| Compound | Symmetry | System | Functional | Remark | Eigenvalue of A(²⁹Si) closest to zero [MHz] | Intermediate-magnitude principal value of the ²⁹Si hyperfine tensor [MHz] | ²⁹Si HF tensor principal value A_ii (largest in magnitude) [MHz] |
|---|---|---|---|---|---|---|---|
| diamond cubic Si | Fd-3m | Ni on Si's site, charge +1, spin 1/2, about C3v symmetry, nucleus: Si with 4 Si at 2.35 to 2.36 Å, 5.87 Å from the atom with the most spin, mean of 3 alike | HSE06 | sensitive to the k-mesh; the isotropic part lacks core polarization | -9.67 | -10.1 | -22.3 |